Simulation summary

With rev-vdW-DF2//r2SCAN+rVV10, we obtain for the reaction Si-H* + Si(nPr)Cl3 → Si-Si(nPr)Cl2* + HCl (ligand exchange on a hydrogen-ended surface) on Si(100)-(2×1):H, one H per surface dimer atom (1.18 nm² simulation cell) (remark: not checked against measurements) an activation barrier (from the adsorbed state) of 1.70 eV, a transition-state energy (relative to the separated reactants) of 1.31 eV, a reverse barrier (from the adsorbed products) of 1.13 eV and an overall barrier (largest rise from any state to a later one, desorption included) of 1.70 eV.
Calculations on the etch step (*N)2(*NH)Ge(NH2) + HF(g) + H2O(g) → (*N)2(*NH)GeF + H2O(g) + NH3(g) (HF replacing NH2, with H2O as the proton's relay; Ge in place of the reacting Si atom) on β-Si<sub>3</sub>N<sub>4</sub>(0001) with 6.0 × 10¹⁴ NH<sub>2</sub>/cm² and 6.0 × 10¹⁴ NH/cm² (lateral cell size: 1.50 nm²) with HSE06-D3(BJ)//r2SCAN+rVV10 (remark: r2SCAN+rVV10 missed its lab check on barriers) yield an activation barrier (from the adsorbed state) of 0.86 eV, a transition-state energy (relative to the separated reactants) of -0.43 eV, a reverse barrier (from the adsorbed products) of 0.82 eV and an overall barrier (largest rise from any state to a later one, desorption included) of 0.86 eV.
With ωB97M-V//r2SCAN+rVV10, we obtain for the reaction O-H* + O-Hf(NMe2)3* → (O)2Hf(NMe2)2* + HNMe2 (later ligand exchange; following O-H* + Hf(NMe2)4 → O-Hf(NMe2)3* + HNMe2; the grafted Hf is bonded to two O of the surface) on hydroxylated monoclinic ZrO<sub>2</sub>(-111) surface with a bridging OH density of 4.5 nm⁻² (1.33 nm² simulation cell) (remark: r2SCAN+rVV10 missed its lab check on barriers; may be largely strain) an activation barrier of 1.39 eV and a reverse barrier (from the adsorbed products) of 1.13 eV.
With HSE06-D3(BJ)//r2SCAN+rVV10, we obtain for the reaction O-H* + SiMe3(NMe2) → O-SiMe3* + HNMe2 (first ligand exchange) on 4H-SiC(0001), with one OH on each top Si atom (0.98 nm² simulation cell) (remark: r2SCAN+rVV10 missed its lab check on barriers; on the hexagonally stacked one of this polytype's two terraces) an activation barrier (from the adsorbed state) of 1.73 eV, a transition-state energy (relative to the separated reactants) of 1.12 eV, a reverse barrier (from the adsorbed products) of 2.21 eV and an overall barrier (largest rise from any state to a later one, desorption included) of 1.73 eV.
With optB88-vdW//r2SCAN+rVV10, we obtain for the reaction ZrCp(NMe2)3 → Zr(C5H5)(NMe2)2* + NMe2* (ZrCp(NMe2)3 = (cyclopentadienyl)tris(dimethylamido)zirconium) on amorphous HfO<sub>2</sub> with 6.7 OH/nm² (1.19 nm² periodic slab model) (remark: r2SCAN+rVV10 missed its lab check on barriers; a lower path may exist; includes a rearrangement of the surface; one patch of a glass that a learned potential made; the saddle may be that of another motion) an activation barrier (from the adsorbed state) of 1.41 eV.
With rev-vdW-DF2//r2SCAN+rVV10, we obtain for the reaction O-H* + MoOCl4 → O-MoOCl3* + HCl on methylated amorphous SiO2 (a model of SiOCH), with 2.8 Si-CH3 and 1.4 OH per nm² (1.45 nm² cell) (remark: r2SCAN+rVV10 missed its lab check on barriers; one patch of a glass that a learned potential made; the slab may have a lower form) an activation barrier (from the adsorbed state) of 0.66 eV and a transition-state energy (relative to the separated reactants) of 0.00 eV.
With RPBE//r2SCAN+rVV10, we obtain for the reaction SiH3CH3(g) → SiH2CH3* + H* (dissociative adsorption) at the two atoms of one dimer (bare Ge and bare Ge) on clean silicon (001) surface with a 2×1 reconstruction (2.36 nm² simulation cell) (remark: r2SCAN+rVV10 missed its lab check on barriers) an activation barrier (from the adsorbed state) of 0.69 eV, a transition-state energy (relative to the separated reactants) of 0.68 eV and a reverse barrier of 1.60 eV.
With r2SCAN+rVV10, we obtain for the reaction Si3H8(g) + H* → SiH3* + Si2H6(g) (exchange with a surface group; the two bonds swap partners) at a surface Ge atom on H-passivated Ge(110) (1.36 nm² simulation cell) (remark: not checked against measurements; a lower path may exist) an activation barrier (from the adsorbed state) of 2.15 eV, a transition-state energy (relative to the separated reactants) of 1.81 eV, a reverse barrier (from the adsorbed products) of 2.36 eV and an overall barrier (largest rise from any state to a later one, desorption included) of 2.15 eV.
Calculations on the reaction SiMe3Cl → C3H8ClSi* + H* (by C-H scission; SiMe3Cl = chlorotrimethylsilane) on clean (110) facet of W (1.13 nm² periodic slab model) with optB88-vdW//r2SCAN+rVV10 (remark: r2SCAN+rVV10 missed its lab check on barriers) yield an activation barrier (from the adsorbed state) of 0.68 eV and a transition-state energy (relative to the separated reactants) of -0.05 eV.
Calculations on the reaction O-H* + PH2(tBu) → O-PH(tBu)* + H2 (PH2(tBu) = (tert-butyl)phosphine) on amorphous Al<sub>2</sub>O<sub>3</sub> with 7.2 OH/nm² (1.11 nm² periodic slab model) with r2SCAN+rVV10 (remark: this method missed its lab check on barriers; a lower path may exist; one patch of a glass that a learned potential made; the slab has a lower form) yield an activation barrier (from the adsorbed state) of 2.54 eV and a transition-state energy (relative to the separated reactants) of 1.60 eV.
With HSE06-D3(BJ)//r2SCAN+rVV10, we obtain for the reaction O-GaMe2* + H2O → O-GaMe(OH)* + CH4 (co-reactant's ligand exchange; following O-H* + GaMe3 → O-GaMe2* + CH4; the grafted Ga is bonded to one O and one OH of the surface) on hydroxylated wurtzite ZnO(0001) with 5.6 bridging OH/nm² (1.08 nm² simulation cell) (remark: r2SCAN+rVV10 missed its lab check on barriers; the barrier may be largely the molecule's release from another site; the polar slab has an unscreened field) an activation barrier (from the adsorbed state) of 1.31 eV, a transition-state energy (relative to the separated reactants) of 0.09 eV, a reverse barrier (from the adsorbed products) of 1.56 eV and an overall barrier (largest rise from any state to a later one, desorption included) of 1.31 eV.
Calculations on the reaction Ge (adatom) + Si (top layer) → Ge (top layer) + Si (adatom) (an adatom's exchange into the top layer) on clean Si0.75Ge0.25(001)-2×1, strained to the lattice of Si (−1.0%) (2.36 nm² cell) with HSE06-D3(BJ)//r2SCAN+rVV10 (remark: not checked against measurements; a spin crossing wasn't calculated; one random arrangement of the alloy) yield an activation barrier of 1.37 eV and a reverse barrier of 1.10 eV.
Calculations on the etch step *Sr + *OH + HBr(g) → *Sr-Br + H2O(g) (HBr turning OH into H2O, with its Br going to Sr) on hydroxylated tetragonal SrTiO3(001), SrO-ended, with 3.3 OH that bridge two Sr and 3.3 lattice OH per nm² (in-plane supercell area: 1.21 nm2) with r2SCAN+rVV10 (remark: not checked against measurements; no saddle was found; the surface is metastable, as it has a lower form) yield an activation barrier (from the start of the path) of 0.00 eV and an overall barrier (largest rise from any state to a later one, desorption included) of 0.62 eV.
Calculations on the reaction N-H* + MoO2(acac)2 → N-MoO2(acac)* + Hacac (MoO2(acac)2 = bis(acetylacetonato)dioxomolybdenum) on AlN(0001) with three NH<sub>2</sub> and one NH<sub>3</sub> per four surface Al atoms (1.00 nm² periodic slab model) with optB88-vdW//r2SCAN+rVV10 (remark: r2SCAN+rVV10 missed its lab check on barriers; a higher saddle may lie on the way; an unconfirmed saddle; crowded by its periodic images; the polar slab has an unscreened field) yield an activation barrier (from the adsorbed state) of 1.95 eV.
With r2SCAN+rVV10, we obtain for the reaction H2(g) + Cl* → H* + HCl(g) (exchange with a surface group; the molecule's H atom bonds to the surface group's Cl atom, and the rest of the molecule stays on the surface) at a surface Ga atom on otherwise adsorbate-free GaN(11-20) surface (H* on an N next to the site, 1.14 nm² cell) (remark: not checked against measurements; the saddle covers only part of the step) an activation barrier (from the adsorbed state) of 1.28 eV, a transition-state energy (relative to the separated reactants) of 1.08 eV, a reverse barrier (from an intermediate) of 0.87 eV and an overall barrier (largest rise from any state to a later one, desorption included) of 1.40 eV.
With r2SCAN+rVV10, we obtain for the reaction WF6 → WF5* + F* (dissociative adsorption) on unpassivated Ru(0001) surface (1.01 nm² simulation cell) (remark: this method missed its lab check on barriers; a higher saddle may lie on the way; the saddle covers only a later part of the step) an activation barrier (from the adsorbed state) of 0.03 eV, a transition-state energy (relative to the separated reactants) of -1.26 eV and a reverse barrier of 0.23 eV.
With PBE0-D3(BJ) on r2SCAN+rVV10 geometries, we obtain for the reaction Mg-O + HF → Mg-F + H-O of one molecule with one Mg-O bond in MgSiO<sub>3</sub> glass (at one 2.02 Å bond picked for a low product, with the attacked Mg bonded to 5 O, and the leaving O to 1 Si and 2 Mg at angles of 91° and 137° to the bond) (remark: barely checked against measurements; a learned potential made the glass; other bonds change too; probably about 0.2 eV too low, to judge by coupled cluster on molecules; the search is unsure in glasses with a metal; a higher saddle may lie on the way) an activation barrier (from the molecule's lowest state beside the bond) of 1.10 eV.
With RPBE//r2SCAN+rVV10, we obtain for the reaction O-H* + MoCp2H2 → O-MoH(C5H5)2* + H2 (MoCp2H2 = bis(cyclopentadienyl)dihydridomolybdenum) on TiN(111) with a full monolayer of O at the next-layer N lattice sites and 1/3 ML H bonded to O (0.93 nm² periodic slab model) (remark: r2SCAN+rVV10 missed its lab check on barriers; from a constrained structure, not a true saddle) an activation barrier (from the adsorbed state) of 1.76 eV and a transition-state energy (relative to the separated reactants) of 1.82 eV.
Calculations on the reaction C3H9OSi* + H* → C3H10OSi at a full inhibitor layer of (dimethylamino)trimethylsilane (bound by SiMe3(NMe2) + H* → SiC3H9* + C2H7N; 2.7 per nm²) on amorphous MoO<sub>3</sub> surface bearing 4.1 OH groups per square nanometer, a model of the native oxide on Mo metal (1.46 nm² periodic slab model) with ωB97M-V//r2SCAN+rVV10 (remark: r2SCAN+rVV10 missed its lab check on layers' densities and losses; an approximate top, which may be no true saddle; one patch of a glass that a learned potential made) yield an activation barrier of 1.12 eV.
Calculations on the reaction Hf(NMe2)4 → Hf(NMe2)3* + NMe2* (Hf(NMe2)4 = tetrakis(dimethylamido)hafnium) on clean (110) facet of Mo (1.12 nm² periodic slab model) with RPBE//r2SCAN+rVV10 (remark: r2SCAN+rVV10 missed its lab check on barriers; a higher saddle may lie on the way) yield an activation barrier (from the adsorbed state) of 0.54 eV and a transition-state energy (relative to the separated reactants) of 0.47 eV.
With r2SCAN+rVV10, we obtain for the reaction SiH2Cl2(g) → SiHCl2* + H* (dissociative adsorption) at the two atoms of one dimer (bare Si and bare Si) on clean Si(001)-(2×1) surface with one Sn substituted just below the reaction site (2.36 nm² simulation cell) (remark: this method missed its lab check on barriers) an activation barrier (from the adsorbed state) of 0.16 eV, a transition-state energy (relative to the separated reactants) of -0.23 eV, a reverse barrier of 2.12 eV and an overall barrier (largest rise from any state to a later one) of 0.16 eV.
With rev-vdW-DF2//r2SCAN+rVV10, we obtain for the reaction Ru(EtCp)* + H2 → RuH* + EtCpH on amorphous Ta<sub>2</sub>O<sub>5</sub> (4.7 OH per nm²) with Ru(EtCp)2 chemisorbed at a surface O-H site as O-Ru(EtCp)* after loss of one ethylcyclopentadiene molecule (1.27 nm² periodic slab model) (remark: not checked against measurements; a lower path may exist; one patch of a glass that a learned potential made; the adsorbed molecule has a nearly broken bond; the saddle covers only part of the step; the slab has a lower form) an activation barrier (from the adsorbed state) of 1.28 eV.
With PBE0-D3(BJ) on r2SCAN+rVV10 geometries, we obtain for the reaction Si-CH3 + NH3 → Si-NH2 + CH4 of one molecule with one Si-CH3 bond in porous organosilicate glass (SiCOH) with two methyl groups to three Si (modelled as Si27C18O45H54) (at the bond with the lowest transition state found) (remark: barely checked against measurements; the glass is a bond-switching model; probably about 0.2 eV too low, to judge by coupled cluster on molecules) an activation barrier (from the molecule's lowest state beside the bond) of 2.37 eV.
With r2SCAN+rVV10, we obtain for the reaction [C4H9S]* + Ru(tmm)(CO)3 → [C4H9S]Ru(tmm)(CO)2* + CO (Ru(tmm)(CO)3 = tricarbonyl(trimethylenemethane)ruthenium) at a full inhibitor layer of butanethiol (bound by BuSH + OH* → C4H9S* + H2O; 3.8 per nm²), less one molecule per cell, on amorphous RuO<sub>2</sub> film on Ru(0001) bearing 3.8 OH/nm² (model of the native oxide on Ru) (1.57 nm² periodic slab model) (remark: not checked against measurements; an unconfirmed saddle; one patch of a glass that a learned potential made; the reference layer relaxed to a lower form) an activation barrier (from the adsorbed state) of 2.04 eV.